First-principles data

According to r2SCAN+D3(BJ), a V_Pt⁰ center in sudovikovite (PtSe₂) (27-atom cell) (remark: doubtful: the cell, or its vacuum, may be too small for this result) has an average displacement of first-nearest-neighbor atoms away from the defect site of 0.122 angstrom and a max. displacement of host atoms of 0.440 angstrom.
At the r2SCAN+rVV10 level, the (010) orthorhombic CoGeMn surface (7.4 Å film) shows a DOS near EF (about ±0.2 eV) of 0.513 states/eV per atom, a near-EF spin polarization of -5.17 % and a maximum local spin moment of 3.877 μB.
According to r2SCAN, tetragonal V₄W₅ [I4/mmm] has an atomic volume of 15 Å³ per atom.
According to r2SCAN, the (110) tetragonal FePdZr₂ surface [P4/mmm] (4.5 Å film) has an E_vac − EF of 3.7 eV.
At the LDA level, the (001) tetragonal AsCr₂ surface [P4/nmm] (18.7 Å film) (remark: doubtful) shows a DOS near EF (about ±0.2 eV) of 0.795 states/eV per atom, a near-EF spin polarization of -6.09 % and a maximum local spin moment of 1.638 μB.
At the rev-vdW-DF2 level, the (112̄0) rhombohedral KRhSe₂ surface [R3̄m] (9.6 Å film) (remark: doubtful: it includes the strain energy of another functional's geometry) shows a specific surface energy of 0.8 J m-2.
According to r2SCAN, an Ag_V center in B2 RuV [Pm3̄m] (1 in 16) has a unit-cell edge length a of 2.996 angstrom, an average of the 8 shortest interatomic distances from the doping site of 2.710 angstrom and a relative change in volume per atom of 0.985 %.
At the r2SCAN+rVV10 level, Si4Se3S [C2] shows a theoretical density of 3.074 g/cm³, an average nearest-neighbor distance ⟨dNN⟩ of 2.252 angstrom, a unit-cell edge length a of 7.187 angstrom, a lattice parameter b of 12.43 angstrom, a c of 4.668 angstrom and an angle between the a and c axes of the conventional cell of 98.92 degrees.
At the PBEsol level, a Be_As⁰ center in rhombohedral As₂BeK₄ [R3̄m] (49-atom cell) (remark: doubtful) shows a calculated width of the largest electronic gap close to EF of 0.505 eV.
According to LDA, the (110) cubic CaInLaZn surface [F4̄3m] (5.3 Å film) has an E_vac − EF of 3.2 eV.
According to r2SCAN, Si substituting for As in Cu3AsSe4 [P-43m] (1 in 8) has a unit-cell edge length a of 5.545 angstrom, an average of the 4 shortest interatomic distances from the doping site of 2.328 angstrom and a relative change in volume per atom of -0.583 %.
At the SevenNet-l3i5 (machine-learned potential) level, the (100) tetragonal RuSn₃Y surface [I4mm] (7.0 Å film) (remark: doubtful: the cell's symmetry or starting geometry may have kept it from a lower structure) shows a specific surface energy of 0.5 J m-2.
According to PET-OMAD-S (machine-learned potential), the (101) surface of TaRh [P4/mmm] (18.2 Å film) (remark: doubtful: this method may have relaxed the cell to another structure than the given one) has a specific surface energy of 2.3 J m-2.
At the PET-MAD-S 1.6 (machine-learned potential) level, tetragonal Ru₂VZn [P4/mmm] shows a formation energy per atom of -0.3 eV atom⁻¹.
According to PBEsol, a neutral Pt-on-Al antisite (next to 6 Al, 1 Ni, 3 Pt and 4 Rh) in Rh2PtNiAl4 [R-3m] (32-atom cell) has a DOS near EF (about ±0.4 eV) of 0.495 states/eV per atom.
According to sX-LDA, a Se_Te⁰ center (next to 2 Mo and 1 W) in a sheet of Mo₂Se₃Te₃W (27-atom cell) (remark: doubtful) has an E_vac − E_CBM of 3.7 eV.